Computed values

Formula & Space group & System & Functional & Remark & Result \\
\hline
alpha-Al$_{2}$O$_{3}$ & - & complex of Y replacing Al and Mg replacing Al (Y$_\text{Al}$–Mg$_\text{Al}$), charge +2, spin 3/2, about C1 symmetry, nucleus: O with 4 Al at 1.88 to 2.06 Å, 2.43 Å from the atom with the most spin & HSE06 & - & integrated p spin density inside the atomic PAW sphere 0.165 electrons \\
zincblende SiGe & - & Ru replacing Si (Ru$_\text{Si}$), an ordered alloy, charge 0, atom: Ge with 1 Ru at 2.37 Å and 3 Si at 2.41 Å, 2.4 Å from the defect & PBEsol ΔSCF on r2SCAN geometries & such values missed their lab check; metastable, as the same atoms form a lower defect; one k-point can split like atoms by about 0.3 eV & ΔE$_{B}$(Ge 2p) relative to the perfect crystal -0.28 eV \\
β-Si3N4(0001) with 6.0 F and 6.0 NH per nm² & - & etch step (*N)2(*NH)SiF + HF(g) + H2O(g) → (*N)(*NH)SiF2 + *NH + H2O(g) (HF breaking the Si-N back bond (to *N), with H2O as the proton's relay), 1.50 nm² cell & RPBE//r2SCAN+rVV10 & r2SCAN+rVV10 missed its lab check on barriers & activation barrier relative to the adsorbed reactants 1.49 eV; barrier height relative to the separated reactants 1.16 eV; activation energy of the reverse reaction starting from the adsorbed products 0.41 eV \\
PtAl$_{2}$ & Fm-3m, #225 & CaF2 prototype, tensile axis ∥ [100], constant hydrostatic P = 4 GPa, other σ$_{ij}$ relaxed, σ = ε = 0 under pressure alone & r²SCAN & past the first instability in r2SCAN & spacing of the Al-Al neighbours stretched most by the load at 10% strain in tension 3.216 Å; spacing of the Al-Al neighbours stretched most by the load at 12.5% strain in tension 3.289 Å; spacing of the Al-Al neighbours stretched most by the load at 15% strain in tension 3.362 Å; spacing of the Al-Al neighbours stretched most by the load at 17.5% strain in tension 3.435 Å; spacing of the Al-Al neighbours stretched most by the load at 20% strain in tension 3.508 Å; spacing of the Al-Al neighbours stretched most by the load at 22.5% strain in tension 3.582 Å \\
Ga vacancy decorated with H near the interface of a Si$_{3}$N$_{4}$ overlayer on the polar faces of Al$_{0.25}$Ga$_{0.75}$N & - & 3.2 Å inside Al$_{0.25}$Ga$_{0.75}$N from interface 1, where its (0001) metal face meets Si$_{3}$N$_{4}$ & r²SCAN & one site in one model; shallow levels aren't counted; the defect moves or rebonds away from this site; includes a wider rearrangement of the stack & equilibrium trap charge state with the Fermi level at E$_{v}$ of Al$_{0.25}$Ga$_{0.75}$N 4 e; stable charge q at the Al$_{0.25}$Ga$_{0.75}$N conduction-band edge Fermi level position -2 e \\
thermal ALD of Mo5Si3 on Si-terminated Mo5Si3(110) from MoH2Cp2, then Si2Cl6, then H2 & - & doses: 10 Pa for 2 s then 100 Pa for 10 s then 100 Pa for 10 s, with 5 s purges & a mean-field microkinetic model on r2SCAN+rVV10//rev-vdW-DF2 (worse than guessing on published processes) & this model missed its lab check; the model has no sink for the precursor's carbon, so any that stays limits growth; no growth of Mo5Si3; that may be false, as this functional puts deposition too far uphill & net Mo GPC at 400 °C 0.00 atoms/nm²; net Si GPC at 400 °C 0.00 atoms/nm² \\
ligand-exchange pathway from WH(CH$_{3}$)$_{5}$ + SiH$_{4}$ to WH$_{2}$(CH$_{3}$)$_{4}$ + SiH$_{3}$CH$_{3}$ in the gas phase & - & - & transition-state theory with Eckart tunneling on PBE0-D3(BJ)//ωB97X-D3(BJ) & not checked against measurements & log₁₀[k$_{∞}$(100 °C)/(cm³ molec⁻¹ s⁻¹)] -18.7; log₁₀[k$_{∞}$(200 °C)/(cm³ molec⁻¹ s⁻¹)] -17.8; log₁₀[k$_{∞}$(300 °C)/(cm³ molec⁻¹ s⁻¹)] -17.3; log₁₀[k$_{∞}$(400 °C)/(cm³ molec⁻¹ s⁻¹)] -16.8 \\
the gas-phase abstraction Ti(CH3)Cl3 + NH2 → Ti(CH2)Cl3 + NH3 & - & - & ωB97X-D3(BJ) & - & entropy of activation at 298 K and 1 bar (doublet pathway, from separated reactants) -125.7 J/(mol K); zero-point energy of the doublet transition state relative to the separated reactants -1.6 kJ mol⁻¹ \\
short-circuited RuAl(001)/Zn$_{0.67}$Mg$_{0.33}$O(0001)/RuAl(001) capacitor with a wurtzite film and Al-terminated electrodes & - & 8 cation planes thick, ordered alloy with zigzag chains of the rarer cation, CsCl-type RuAl strained to fit the film, abrupt single-domain model, planes numbered from the interface P points away from & r2SCAN+rVV10 & not checked against measurements; the electrode is strained by up to 5.9% & polar cation–anion offset (out of plane, cation plane no. 7) 0.56 Å; polar cation–anion offset (out of plane, cation plane no. 8) 0.58 Å \\
InP & F-43m, #216 & Si on P's site at the P core of the perfect 60° dislocation, Burgers vector 1/2⟨110⟩, line along ⟨110⟩, glide plane (111), core structure: glide set, with a 5/7 ring and a single period, one defect per 16.7 Å of line & HSE06 on r2SCAN geometries & not checked against measurements & equilibrium charge state q at the dislocation core for E$_{F}$ = E$_{VBM}$ + 63% of E$_{g}$ 1 e; lowest-formation-energy charge state in the bulk crystal, E$_{F}$ − E$_{V}$ = 63% of E$_{g}$ -1 e; charge transition level ε(0/-1) in the bulk, relative to the VBM 0.14 eV \\
RhSi & Pnma, #62 & dissolved In, element-rich limits at μ$_{i}$ = μ$_{i}$(pure element) or where a vacancy formation energy reaches zero, other compounds neglected & PBEsol on r2SCAN geometries & the same calculation in r2SCAN missed its lab check & equilibrium E$_{a}$ for Si-vacancy-assisted diffusion from the ground-state site, Rh-rich 2.47 eV; Si-rich equilibrium activation enthalpy of diffusion via V_Si, with its most stable site as the zero of energy 4.96 eV \\
β-ZrF$_{4}$(100) with one extra ZrF$_{4}$ unit & - & reaction Zr* + 4 F* + 4 iPrOH(g) → Zr(OiPr)4(g) + 4 HF(g) at the added Zr atom (originally bonded to 6 F), in-plane supercell area: 1.54 nm2 & r2SCAN+rVV10 & this method missed its lab check on which materials etch & overall energy of reaction per atom etched 3.87 eV \\